Simulation summary

According to HSE03, Ni8Sn (I4/mmm) (+3% biaxial strain in the (001) plane) (remark: doubtful: the cell isn't fully relaxed) has a density of electronic states g(E) within roughly 0.2 eV on either side of the Fermi level of 0.340 states/eV per atom, a spin polarization near E_F of -23.03 %, a largest atomic spin magnetic moment of 0.864 μ_B, a strain-induced change in total energy of 5.444 meV/atom and an avg. in-plane stress (+ = tension) of 0.964 GPa. According to optB88-vdW, NSnYZn₂ (#123) (at the lattice parameters of Mg₂YSnN) has a density of electronic states g(E) within roughly 0.2 eV on either side of the Fermi level of 0.180 states/eV per atom. According to SCAN, GeSn (#186) (-1% [0001] uniaxial strain) has a density of electronic states g(E) within roughly 0.2 eV on either side of the Fermi level of 0.031 states/eV per atom, a strain-induced change in total energy of 1.088 meV/atom and a stress along the uniaxial loading direction (positive for tension) of -1.171 GPa. According to DFT-PBEsol, Al₅Mo₃ (#65) (at the lattice parameters of Ta₃Al₅) has a density of electronic states g(E) within roughly 0.2 eV on either side of the Fermi level of 0.783 states/eV per atom. According to r2SCAN+SOC, Ca₂HfP₃SbZr (#6) has a density of electronic states g(E) within roughly 0.2 eV on either side of the Fermi level of 0.141 states/eV per atom. According to BEEF-vdW, BiHgNa₂ (#63) (remark: doubtful: it relaxed to a cell whose proportions differ from the given one's by over 8%) has a density of electronic states g(E) within roughly 0.2 eV on either side of the Fermi level of 0.354 states/eV per atom. According to DFT (LDA), Sc2NiAl (P4/mmm) has a density of electronic states g(E) within roughly 0.2 eV on either side of the Fermi level of 0.623 states/eV per atom and a ⟨v_F⟩ of 3.499 10⁵ m/s. At the optPBE-vdW level, Cu₂Sr (#227) (at the lattice parameters of SrPt₂) shows a density of electronic states g(E) within roughly 0.2 eV on either side of the Fermi level of 0.608 states/eV per atom.